VCu3 (space group Pm-3m) | WC | density of states within about 0.2 eV of the Fermi level: 0.668 states/eV per atom | mean Fermi velocity: 3.546 10⁵ m/s | spin polarisation near the Fermi level: -11.35 % | largest spin moment on one atom: 2.047 μB
CsCdP (space group P-6m2, hexagonal) | M11 | calculated smallest direct gap: 4.801 eV